Simulation summary

Q: What does r2SCAN+D3(BJ) give for ordered Sn0.5Si0.5P in Cm, No. 8?
A: The mean atomic volume is 23.4 A^3/atom.

Q: What does r2SCAN meta-GGA give for AgZn3InSe5 in P1, No. 1?
A: The mean atomic volume is 24.7 A^3/atom.

Task: estimate the DFT (PBEsol) result for KBC in P-6m2, No. 187.
Answer: mean atomic volume 11.4 A^3/atom

Task: estimate the SevenNet-0 (machine-learned potential) result for IrRu in C2/m.
Answer: mean atomic volume 14.2 A^3/atom